Q: What does r2SCAN+rVV10 give for the 119Sn Mössbauer spectrum of Sn4SbP2 (R-3m)?
A: The average isomer shift relative to CaSnO3 or SnO2 is 2.72 mm/s.